Calculated properties

We ran SevenNet-l3i5 (machine-learned potential) on Nb2ZrO6 [Immm] (-2.25% biaxial strain in the (001) plane, other dimensions held) and found that its E_strained − E_unstrained is 19.70 meV/atom and its mean biaxial stress (tension positive) is -13.12 GPa.

When monoclinic LiYO2 [P21/c] (+2.4% biaxial strain in the (001) plane, other dimensions held) is calculated with PET-OMat-S (machine-learned potential), the E_strained − E_unstrained is 10.80 meV/atom and the mean biaxial stress (tension positive) is 5.258 GPa.

We ran PBE+D3(BJ) on ordered Hf₀.₇₅Zr₀.₂₅Se₂ [C2/m] (-0.8% (100) biaxial strain) and found that its E_strained − E_unstrained is 1.445 meV/atom and its mean biaxial stress (tension positive) is -1.153 GPa.

When Ta₂NbN₃ [Cm] (-2.4% (001) biaxial strain) is calculated with GGA-PBE, the E_strained − E_unstrained is 29.70 meV/atom and the mean biaxial stress (tension positive) is -18.74 GPa.

We ran MACE-MPA-0 (machine-learned potential) on MgZnW2O8 [P2] (+2% biaxial strain in the (001) plane, other dimensions held) and found that its E_strained − E_unstrained is 7.648 meV/atom and its mean biaxial stress (tension positive) is 4.915 GPa.

We ran SevenNet-l3i5 (machine-learned potential) on NiFe [C2/m] (-1.5% (001) biaxial strain) and found that its E_strained − E_unstrained is 2.688 meV/atom and its mean biaxial stress (tension positive) is -2.599 GPa.

When TiCu [P6̄m2] (-2.4% (0001) biaxial strain) is calculated with GGA-PBEsol (remark: doubtful), the E_strained − E_unstrained is 12.80 meV/atom.

When Al4SbAs3 [P-43m] (+1.5% biaxial strain in the (001) plane) is calculated with LDA+SOC, the E_strained − E_unstrained is 3.333 meV/atom and the mean biaxial stress (tension positive) is 1.474 GPa.

We ran EDIP (force field) on 6H-SiC [P63mc] (-2.4% biaxial strain in the (11-20) plane) and found that its E_strained − E_unstrained is 18.52 meV/atom and its mean biaxial stress (tension positive) is -12.01 GPa.

When WO3 [P4/nmm] (-0.8% biaxial strain in the (001) plane) is calculated with WC, the E_strained − E_unstrained is 2.579 meV/atom and the mean biaxial stress (tension positive) is -3.637 GPa.

When HfS₂ [Fd3̄m] ((111) in-plane biaxial strain of +2%, no out-of-plane cell relaxation) is calculated with PET-MAD-S 1.6+D3(BJ) (machine-learned potential), the E_strained − E_unstrained is 6.746 meV/atom and the mean biaxial stress (tension positive) is 2.294 GPa.

When MgZnHf2O6 [R3] (-0.8% biaxial strain in the (0001) plane) is calculated with PET-OMAD-S (machine-learned potential), the E_strained − E_unstrained is 1.746 meV/atom and the mean biaxial stress (tension positive) is -3.065 GPa.